Within r²SCAN on HSE06 geometries, a Zn-for-Al substitution adjacent to a Ca-for-Al substitution in wurtzite aluminium nitride [P6<sub>3</sub>mc] (charge -1, spin 1/2, about Cs symmetry, nucleus: N with 2 Al at 1.85 to 1.86 Å, 1 Zn at 2.03 Å and 1 Ca at 2.19 Å, with the most spin) (remark: in a test radical the isotropic part was over 25% off the all-electron value) is found to have a ¹⁴N Fermi contact hyperfine constant of 42.7 MHz and a ¹⁴N anisotropic hyperfine constant b (A∥ = a + 2b) of 32.8 MHz.